Computed values

Within HSE06 ΔSCF on r2SCAN+rVV10 geometries, a surface Ga atom (bonded to 3 N, and to C of the adsorbate; 0.1 Å above the adsorbate-free surface's top heavy atom) beside intact adsorbed AlMe3 on bare GaN(10-10) (coverage 1.01 per nm²) (remark: its lab check passed, but had no case like this; partly dissociated, with a bond stretched by over 18%; its calibration, in a metal, may not carry over; at best metastable, as a reacted form is lower) is found to have a core-level Ga 2p3/2 binding energy (from the vacuum level of the adsorbate-free surface, calibrated to one measured line) of 1121.28 eV. A surface Ga atom (bonded to 3 As, and to F of the adsorbate; 0.3 Å below the adsorbate-free surface's top heavy atom; one of 4 alike) beside reacted SF6 (split into F3S (with no bond to the surface) and 3 × F (on Ga)) on bare GaAs(110) (coverage 0.74 per nm²) was studied in PBEsol ΔSCF on r2SCAN+rVV10 geometries (remark: its lab check passed, but had no case like this; its calibration, in a metal, may not carry over; other products may be lower), where its core-level Ga 2p3/2 binding energy (from the vacuum level of the adsorbate-free surface, calibrated to one measured line) equals 1122.00 eV. Within PBEsol ΔSCF on r2SCAN+rVV10 geometries, a surface Ga atom (bonded to 3 O, and to C of the adsorbate; 0.1 Å above the adsorbate-free surface's top heavy atom) beside reacted GaEt3 (split into C4H10Ga (on O) and C2H5 (on Ga)) on bare (010)-oriented β-Ga₂O₃ surface (surface coverage 0.73 nm⁻²) (remark: its lab check passed, but had no case like this; the surface is metastable, as it has a lower form; its calibration, in a metal, may not carry over; other products may be lower) is found to have a core-level Ga 2p3/2 binding energy (from the vacuum level of the adsorbate-free surface, calibrated to one measured line) of 1122.50 eV. A Ga atom (in C2H6Ga; bonded to 2 C, and to Ge of the surface) of reacted GaMe3 (split into C2H6Ga (on Ge) and CH3 (on Si)) on (100)-oriented Si₀.₅Ge₀.₅ with a bare surface (tilted dimers, p(2×2) superstructure) (surface coverage 0.82 nm⁻²) was studied in HSE06 ΔSCF on r2SCAN+rVV10 geometries (remark: its lab check passed, but had no case like this; one random arrangement of the alloy; its calibration, in a metal, may not carry over; other products may be lower), where its core-level Ga 2p3/2 binding energy (from the vacuum level of the adsorbate-free surface, calibrated to one measured line) equals 1122.06 eV. A Ga atom (bonded to 3 C, and to O of the surface) of intact adsorbed GaMe3 on α-quartz SiO₂(101̄0) with 7.6 vicinal silanols per nm² (surface coverage 0.76 nm⁻²) was studied in PBEsol ΔSCF on r2SCAN+rVV10 geometries (remark: its lab check passed, but had no case like this; its calibration, in a metal, may not carry over), where its core-level Ga 2p3/2 binding energy (from the vacuum level of the adsorbate-free surface, calibrated to one measured line) equals 1121.90 eV. Within r2SCAN ΔSCF on r2SCAN+rVV10 geometries, a Ga atom (bonded to 3 C, and to O of the surface) of intact adsorbed GaEt3 on hydroxylated (1̄11) face of monoclinic-phase ZrO₂ bearing 4.5 bridging OH groups per square nanometer (surface coverage 0.75 nm⁻²) (remark: its lab check passed, but had no case like this; its calibration, in a metal, may not carry over; a bond of the surface opens) is found to have a core-level Ga 2p3/2 binding energy (from the vacuum level of the adsorbate-free surface, calibrated to one measured line) of 1120.61 eV. A surface Ga atom (bonded to 4 O, and to N of the adsorbate; 1.1 Å below the adsorbate-free surface's top heavy atom) beside the adsorbed product of the step O-Ga(NMe2)2* + H2O → O-Ga(NMe2)(OH)* + HNMe2 (earlier: Ga(NMe2)3 monomer binds at O-H and loses NMe2 as HNMe2) on amorphous InGaZnO₄ with 6.9 OH groups/nm² (surface coverage 0.86 nm⁻²) was studied in PBEsol ΔSCF on r2SCAN+rVV10 geometries (remark: its lab check passed, but had no case like this; one small patch, and a learned potential made the glass; the surface is metastable, as it has a lower form; its calibration, in a metal, may not carry over; the product may have lower forms), where its core-level Ga 2p3/2 binding energy (from the vacuum level of the adsorbate-free surface, calibrated to one measured line) equals 1121.78 eV. A surface Ga atom (bonded to 3 As, and to O of the adsorbate; 0.6 Å below the adsorbate-free surface's top heavy atom) beside intact adsorbed MeOH on bare (110) face of In₀.₅Ga₀.₅As (surface coverage 0.69 nm⁻²) was studied in PBEsol ΔSCF on r2SCAN+rVV10 geometries (remark: its lab check passed, but had no case like this; the alloy is an ordered stand-in; its calibration, in a metal, may not carry over), where its core-level Ga 2p3/2 binding energy (from the vacuum level of the adsorbate-free surface, calibrated to one measured line) equals 1121.75 eV.